Simulation summary

[r2SCAN] BaBAsO5 (P3121), (11-20) surface, ending in 2 O over 2 O, Ba2As2, 2 O, B (out of BaBAs), O, 2 O, half a plane of O and 2 B, from the bulk band edges: electron affinity = 2.63 eV
[HSE06] Cu2Ga2Se3S(110) surface (C2), terminated by Cu over Se, from the bulk band edges: electron affinity = 4.11 eV
[HSE06] SrZnNiF6(10-12) surface (P-31c), terminated by 2 F over 2 F and ZnNi, from the bulk band edges: electron affinity = 2.04 eV
[HSE06] BaSi7N10 (Pc), (10-1) surface, ending in half a plane of Si over N, from the bulk band edges: electron affinity = 1.77 eV
[r2SCAN] CuTiF6 (P-1), (001) surface, ending in half a plane of Cu over 3 F, from the bulk band edges: electron affinity = 7.17 eV
[r2SCAN] beta-bismuth niobate(011) surface, terminated by O over O, O and Nb, from the bulk band edges: electron affinity = 4.85 eV
[HSE06] TeO2 (tellurium dioxide) (Ima2), (010) surface plane, terminated by O over TeO2, from the bulk band edges: electron affinity = 3.71 eV
[r2SCAN+rVV10] Ag2InAlTe4(110) surface (I-4), terminated by AgAlTe2 over Te, from the bulk band edges: electron affinity = 4.26 eV
[r2SCAN] eulytine (bismuth orthosilicate), (110) surface plane, terminated by a half-occupied layer of O over a half-occupied layer of Bi, a half-occupied layer of O, Si, 2 O, Bi, O, O, Si, O, O, Bi, 2 O, Si and 2 O, from the bulk band edges: electron affinity = 2.10 eV
[r2SCAN] Ca6NbO8(100) surface (Fm-3m), terminated by O over Ca4O2, from the bulk band edges: electron affinity = 2.01 eV
[r2SCAN] chalcopyrite CuBS2(102) surface, terminated by S over Cu2B2S2, from the bulk band edges: electron affinity = 3.48 eV
[r2SCAN] Sr2ZnO3(101) surface (Pnma), terminated by Sr over 2 O and Sr, from the bulk band edges: electron affinity = -0.58 eV
[r2SCAN] soda niter (sodium nitrate), (0001) surface plane, terminated by a half-occupied layer of Na over NO3, from the bulk band edges: electron affinity = 2.50 eV
[HSE06] Ba2ZnS3(001) surface (Pnma), terminated by Zn over S, from the bulk band edges: electron affinity = 2.92 eV
[r2SCAN+rVV10] C9H10AgNO2(011) surface (P21), terminated by H over H, a half-occupied layer of H and C2H, from the bulk band edges: electron affinity = 1.72 eV
[r2SCAN+rVV10] AlH2P3O10·2H2O (P2/c), (100) surface, ending in H over H and 2 O, from the bulk band edges: electron affinity = 1.83 eV
[r2SCAN] LiSbF4 (lithium tetrafluoroantimonate) (P213), (210) surface plane, terminated by F over Sb, from the bulk band edges: electron affinity = 1.36 eV
[r2SCAN+rVV10] BaLaCuTe3(101) surface (Pnma), terminated by Cu over Te and Te, from the bulk band edges: electron affinity = 4.26 eV
[HSE06] TlH2PO4 (thallium(I) dihydrogen phosphate) (P21/c), (10-2) surface plane, terminated by a half-occupied layer of Tl2H over O, from the bulk band edges: electron affinity = 1.12 eV
[HSE06] BiRuO4 (C2/c), (110) surface, ending in O over Ru, from the bulk band edges: electron affinity = 5.63 eV
[r2SCAN] BaZrF6 (barium hexafluorozirconate) (Cmme), (111) surface plane, terminated by F (out of BaF2) over F, BaF (out of BaF2) and Zr, from the bulk band edges: electron affinity = 1.93 eV
[r2SCAN] (NH4)3Ga2(PO4)3 (C2/c), (110) surface, ending in HO over HO and N2H2P, from the bulk band edges: electron affinity = 1.65 eV
[r2SCAN] Nb2Rh2GaSb(001) surface (I-42d), terminated by Nb2GaSb over 2 Rh, from the bulk band edges: electron affinity = 4.02 eV
[HSE06] K2NaFeO3 (Cmme), (111) surface, ending in K over O, from the bulk band edges: electron affinity = -0.30 eV